Calculated properties

| formula | space group | case | expt. | functional | remark | result |
|---|---|---|---|---|---|---|
| β-Si3N4 | - | Si_{N}-O_{N} associate, lowest formation energy configuration for each q | - | HSE | not checked against measurements | formation energy relative to the unstrained crystal at -1.5% hydrostatic volume strain, defect charge 0 249 meV; formation energy relative to the unstrained crystal at +1.5% hydrostatic volume strain, defect charge 0 -261 meV; ΔE_form (-2% biaxial strain, (001) plane, q = 0) 363 meV; ΔE_form (-1% strain, uniaxial stress ∥ [100], q = 0, most stable orientation) -108 meV; ΔE_form (+1% strain, uniaxial stress ∥ [100], q = 0, most stable orientation) -177 meV |
| otherwise H-terminated Si(110) | - | band of the bend of SiH bonded to three Si (4 modes per cell) at the reacting site after the step SiH3CH3(g) → SiH2CH3* + H* (at two bonded surface atoms (bare Si and bare Si)), in-plane cell area of 1.3 nm² | - | rev-vdW-DF2 | not checked against measurements; the product may have lower forms | IR intensity per cell with the field normal to the surface 1.9 km/mol |
| glassy InGaZnO4 | - | O atom (bonded to 1 In, 1 Ga and 1 Zn; to 1 In, 1 Ga and 2 Zn without the defect; 3.52 Å from the defect) at an O vacancy holding one H (charge -1; as H on metal; the missing O was bonded to 2 Ga and 1 Zn; nearest metals Ga at 1.6 Å, Zn at 1.6 Å, Ga at 1.9 Å, Zn at 3.6 Å and Ga at 3.8 Å) | - | r²SCAN | such values missed their lab check; a learned potential made the glass; metals trap two of the electrons, and in HSE06 such forms are almost never as stable as charge +1; includes a lasting rearrangement of the glass | ¹⁷O quadrupole coupling C_Q (eQV_zz/h) 3.92 MHz; EFG tensor asymmetry 0.31 |
| polar o-HfO2 with 9.38% of the cations replaced by Ti | - | fully relaxed, one Hf29Ti3O64 special quasirandom structure (SQS), single-domain, x_1 along the long axis and x_3 along P, with P referenced to fluorite | - | r2SCAN+rVV10 | not checked against measurements | C44 92 GPa; C55 86 GPa; C66 133 GPa |
| zinc-blende InAs | F-43m, no. 216 | Zn_{In} | InAs (F-43m): defect level above the valence band 10 meV (for Zn, acceptor), defect level above the valence band 25 meV (for Zn, acceptor) | HSE06 + a hydrogenic model with r2SCAN's band mass | spin-orbit coupling matters here, and is left out; this method missed its lab check | transition level ε(0/−) measured from the VBM 0.02 eV; transition level ε(0/−) measured down from the CBM 0.40 eV |
| single Ge-for-Al substitution in the surface plane of Al3Sc(111) with mixed Al/Sc termination | - | - | - | r2SCAN+rVV10 on rescaled rev-vdW-DF2 geometries | the same calculation in rev-vdW-DF2 missed its lab check on pure metals | formation energy of substitutional Ge on the Al site (referenced to the elemental solids) -0.49 eV; seg. energy (ref. like site at depth 4.9 Å, negative favors this site) -0.54 eV |
| T-phase (P42/nmc) Hf0.5Zr0.5O2 (110) film with 8 layers of metal ions and vacuum on both sides | - | indices based on a 3.6 × 3.6 × 5.2 Å unit cell, alternating Hf/Zr layers, 2 substitution(s) of 2 F for one O per 26 Å² on each side | - | r2SCAN+rVV10 | not checked against measurements; it may have no barrier to the lower form; only metastable | surface stress σ_s parallel to the 5.06 Å side of the cell (+ tensile, − compressive) 0.05 N/m; in-plane surface stress normal to the 5.06 Å lattice vector (positive = tensile) -2.78 N/m; surface shear stress magnitude along the 5.06 Å cell vector 0.04 N/m |
| ZrN | Fm-3m, no. 225 | Al diffusing by the vacancy mechanism, on the Zr sublattice, in a pair with one Zr vacancy | - | r²SCAN | this method missed its lab check | Q at fixed vacancy concentration 3.72 eV |